- CoAgAl2 [P4/mmm], (110) surface, 4.0 Å film: GGA-PBEsol net magnetic moment μ 0.13 μ_B/atom
- monoclinic Ti3Cr2N5 (100) surface [No. 12], 8.4 Å film: GGA-PBEsol net magnetic moment μ 0.39 μ_B/atom
- MnPtSe3S, ultrathin sheet: DFT-LDA net magnetic moment μ 0.50 μ_B/atom
- L12 Ni3Fe (111) surface, 8.2 Å film: GGA-PBE net magnetic moment μ 1.23 μ_B/atom
- orthorhombic VTaMoNbO8 [No. 35]: GGA-PBE (remark: doubtful) net magnetic moment μ 0.18 μ_B/atom
- orthorhombic CrTaTe4 [No. 31], ultrathin sheet, 1 layer: DFT-LDA net magnetic moment μ 0.45 μ_B/atom
- CrNb2CN2 [Imm2]: GGA-PBEsol net magnetic moment μ 0.30 μ_B/atom
- CrVO4-III (110) surface, 4.6 Å film: GGA-PBE net magnetic moment μ 0.50 μ_B/atom
- orthorhombic CdMnTe2 (100) surface [No. 31], 9.2 Å film: PBE+U (remark: not the ground state) net magnetic moment μ 1.25 μ_B/atom
- monoclinic VNbSe4 (001) surface [No. 14], 11.5 Å film: GGA-PBEsol net magnetic moment μ 0.13 μ_B/atom
- trigonal RuCo2 (0001) surface [No. 164], 18.3 Å film: DFT-LDA (remark: not the ground state) net magnetic moment μ 0.84 μ_B/atom
- corundum-type V2O3: GGA-PBE net magnetic moment μ 0.45 μ_B/atom
- La2AlFeO6 [P4/mmm]: GGA-PBE net magnetic moment μ 0.15 μ_B/atom
- FeNiB2 [Amm2], (010) surface, 4.4 Å film: GGA-PBE net magnetic moment μ 0.43 μ_B/atom
- tetragonal CoNiPt2 [No. 139]: r2SCAN meta-GGA net magnetic moment μ 0.97 μ_B/atom
- L10 NiPd (110) surface, 3.8 Å film: GGA-PBEsol net magnetic moment μ 0.58 μ_B/atom
- monoclinic Na2CuF4 [No. 14]: vdW-DF-C09 net magnetic moment μ 0.14 μ_B/atom
- CrAs, slab cut parallel to the (010) plane, about 7 Å thick: GGA-PBE net magnetic moment μ 1.38 μ_B/atom
- ordered Sn0.25Ge0.25Si0.5CrSe3, ultrathin sheet: DFT-LDA net magnetic moment μ 0.60 μ_B/atom
- rhombohedral CdNiSe2 (11-20) surface [No. 160], 8.2 Å film: GGA-PBEsol net magnetic moment μ 0.08 μ_B/atom
- tetragonal Mn2ZnAl (110) surface [No. 123], 3.8 Å film: revPBE net magnetic moment μ 1.71 μ_B/atom
- MnFeNi6 [Fm-3m]: r2SCAN meta-GGA net magnetic moment μ 1.36 μ_B/atom
- bcc Fe [Im-3m], (110) surface, 22.0 Å film: GGA-PBE net magnetic moment μ 2.26 μ_B/atom
- WTiNbVO8 [Pm]: GGA-PBE net magnetic moment μ 0.19 μ_B/atom